DFT results

monoclinic CoSnSi [P2_1/m, No. 11]
functional: DFT (PBEsol)
mean distance from the Sn site to its 10 nearest neighbours: 2.928 Å

MgSn2 [C2/c]
functional: DFT (PBEsol)
mean distance from the Sn site to its 10 nearest neighbours: 3.211 Å